Within DFT (PBE), PdPtGe2 (Pmn21, orthorhombic) (pressurized to 7.5 GPa) is found to have a lattice parameter a of 3.620 Å, a unit-cell parameter b of 5.730 Å, a cell parameter along the c axis of 6.133 Å, a crystal density of 11.66 g/cm^3, a mean nearest-neighbour (NN) spacing of 2.491 Å and a minimum first-shell coordination distance d_min of Pd of 2.487 Å.
Within DFT (PBE), ordered SnS0.5Se0.5 (Pmm2, orthorhombic) (-1.5% strain applied along the [010] axis) (remark: without LO-TO splitting) is found to have a highest Γ-point phonon frequency of 118 cm-1.
ordered Ge0.75Sn0.25 (P-6m2, hexagonal) was studied in GFN1-xTB (tight binding), where its shear modulus (VRH average) equals 25.91 GPa, its E_Hill equals 68.63 GPa, its single-crystal elastic constant C11 equals 97.80 GPa, its single-crystal elastic constant C12 equals 50.87 GPa, its single-crystal elastic constant C13 equals 43.11 GPa and its single-crystal elastic constant C33 equals 116.8 GPa.
Zn3SeTe2 (I-4m2) was studied in DFT-LDA, where its orientationally averaged effective hole mass (harmonic average) equals 0.169 m_e.
BAlSb2 (R3m, rhombohedral) (biaxial ε_∥ = +0.5%, (0001) plane) was studied in DFT (PBE) (remark: doubtful: the average over energy may be far from the value at the Fermi level itself, and can even change the other way), where its DOS within ~0.2 eV of E_F equals 0.041 states/eV per atom.
Within DFT (PBEsol), Ag2BeSiO4 (Pc) is found to have an orientationally averaged effective hole mass (harmonic average) of 2.689 m_e.
Co2Ge (P63/mmc, hexagonal) (pressurized to 6 GPa) was studied in r2SCAN meta-GGA, where its mean atomic volume equals 10.9 Å³ per atom.
Within SevenNet-0 (machine-learned potential), GeSb2Se4 (I-4m2, tetragonal) is found to have a mean atomic volume of 27.1 Å³ per atom.